Simulation summary

Crystal  System  Theory  Remark  Result
amorphous 2:1:1 indium-gallium-zinc oxide  In atom (neighbours O at 2.08, 2.15, 2.21, 2.21, 2.23 and 2.37 Å; nearest metal In at 3.04 Å; 2.6 Å from the defect) at interstitial H (charge +1; as a hydroxyl; nearest metals Ga at 2.5 Å, In at 2.6 Å, In at 2.6 Å, Zn at 2.8 Å and In at 2.9 Å)  LAK on r²SCAN geometries  such values missed their lab check, which had only other elements; a learned potential made the glass  quadrupole coupling C_Q of ¹¹⁵In -207 MHz; field-gradient asymmetry η 0.53
amorphous InGaZnO4 (a-InGaZnO4)  In atom (bonded to 5 O at 2.09 to 2.22 Å), no defects, quench #4  LAK on r²SCAN geometries  such values missed their lab check, which had only other elements; a learned potential made the glass; the sign means little, as η is near 1  quadrupole coupling C_Q of ¹¹⁵In 113 MHz
amorphous In2O3 (a-In2O3)  In atom (with a share of the trapped electrons; neighbours O at 2.13, 2.16 and 2.19 Å; nearest metal In at 3.18 Å; 2.95 Å from the defect) at interstitial H (charge -1; as a hydroxyl; nearest metals In at 2.9 Å, In at 2.9 Å, In at 2.9 Å, In at 3.0 Å and In at 3.0 Å)  r²SCAN  such values missed their lab check, which had only other elements; a learned potential made the glass; it may ionize in a larger cell; metals trap two of the electrons, and in HSE06 such forms are almost never as stable as charge +1; includes a lasting rearrangement of the glass  quadrupole coupling C_Q of ¹¹⁵In 171 MHz; field-gradient asymmetry η 0.60
amorphous ternary oxide containing indium and gallium in a mole ratio of 3 to 1  In atom (bonded to 4 O; to 5 O without the defect; 2.02 Å from the defect) at an O vacancy (charge 0; the missing O was bonded to 2 In and 1 Ga; nearest metals Ga at 1.6 Å, In at 2.0 Å, In at 2.2 Å, Ga at 3.0 Å and In at 3.5 Å)  r²SCAN  such values missed their lab check, which had only other elements; a learned potential made the glass  quadrupole coupling C_Q of ¹¹⁵In 125 MHz; field-gradient asymmetry η 0.47
amorphous 3:2:1 indium-gallium-zinc oxide  In atom (bonded to 4 O; to 5 O without the defect; 2.63 Å from the defect) at an O vacancy (charge 0; the missing O was bonded to 2 In, 1 Ga and 1 Zn; nearest metals Zn at 1.7 Å, Ga at 1.7 Å, In at 2.6 Å, In at 3.0 Å and In at 3.7 Å)  r²SCAN  such values missed their lab check, which had only other elements; a learned potential made the glass  quadrupole coupling C_Q of ¹¹⁵In -382 MHz; field-gradient asymmetry η 0.13
amorphous In-Ga-Zn oxide (In:Ga:Zn = 10:1:1)  In atom (with a share of the trapped electrons; neighbours O at 2.08, 2.11, 2.21 and 2.42 Å; nearest metal In at 2.91 Å; 3.49 Å from the defect) at interstitial H (charge -1; as a hydroxyl; nearest metals Ga at 2.4 Å, In at 2.4 Å, Zn at 2.6 Å, In at 2.8 Å and In at 3.1 Å)  HSE06 on r²SCAN geometries  such values missed their lab check, which had only other elements; a learned potential made the glass; metals trap two of the electrons, and in HSE06 such forms are almost never as stable as charge +1; includes a lasting rearrangement of the glass; the sign means little, as η is near 1  quadrupole coupling C_Q of ¹¹⁵In -124 MHz; field-gradient asymmetry η 0.96
amorphous In-Ga-Zn oxide (In:Ga:Zn = 3:1:2)  In atom (neighbours O at 2.14, 2.15, 2.20, 2.25 and 2.26 Å; H at 1.78 Å; nearest metal Zn at 3.00 Å; 1.78 Å from the defect) at interstitial H (charge -1; as H on metal; nearest metals In at 1.8 Å, Ga at 2.2 Å, Zn at 2.3 Å, In at 3.1 Å and In at 3.3 Å)  HSE06 on r²SCAN geometries  such values missed their lab check, which had only other elements; a learned potential made the glass; usually not the lowest form at this charge  quadrupole coupling C_Q of ¹¹⁵In -244 MHz; field-gradient asymmetry η 0.63
amorphous 4:2:3 indium-gallium-zinc oxide  In atom (bonded to 5 O at 2.06 to 2.21 Å), no defects, quench #5  HSE06 on r²SCAN geometries  such values missed their lab check, which had only other elements; a learned potential made the glass  quadrupole coupling C_Q of ¹¹⁵In 135 MHz
amorphous 5:1:3 indium-gallium-zinc oxide  In atom (bonded to 5 O; 3.58 Å from the defect) at an O vacancy holding two H (charge 0; as two H on metals; the missing O was bonded to 3 In and 1 Zn; nearest metals In at 1.9 Å, In at 2.5 Å, In at 2.5 Å, Zn at 2.6 Å and In at 3.6 Å)  LAK on r²SCAN geometries  such values missed their lab check, which had only other elements; a learned potential made the glass  quadrupole coupling C_Q of ¹¹⁵In -185 MHz
amorphous In-Ga-Zn oxide (In:Ga:Zn = 4:1:1)  In atom (bonded to 6 O; 3.60 Å from the defect) at interstitial H (charge -1; as H on metal; nearest metals In at 1.9 Å, In at 2.1 Å, In at 2.9 Å, In at 3.0 Å and Zn at 3.4 Å)  LAK on r²SCAN geometries  such values missed their lab check, which had only other elements; a learned potential made the glass; usually not the lowest form at this charge; the sign means little, as η is near 1  quadrupole coupling C_Q of ¹¹⁵In -238 MHz
amorphous 2:3:1 indium-gallium-zinc oxide  In atom (bonded to 5 O; 3.65 Å from the defect) at interstitial H (charge -1; as H on metal; nearest metals Zn at 1.6 Å, Ga at 1.9 Å, Zn at 2.3 Å, Ga at 2.8 Å and Ga at 3.0 Å)  r²SCAN  such values missed their lab check, which had only other elements; a learned potential made the glass; usually not the lowest form at this charge  quadrupole coupling C_Q of ¹¹⁵In 179 MHz; field-gradient asymmetry η 0.38
amorphous 3:1:1 indium-gallium-zinc oxide  In atom (bonded to 5 O; to 6 O without the defect; 3.81 Å from the defect) at an O vacancy (charge +2; the missing O was bonded to 3 In and 1 Ga; nearest metals Ga at 2.1 Å, In at 2.5 Å, In at 2.5 Å, In at 2.7 Å and In at 3.3 Å)  r²SCAN  such values missed their lab check, which had only other elements; a learned potential made the glass  quadrupole coupling C_Q of ¹¹⁵In 235 MHz; field-gradient asymmetry η 0.73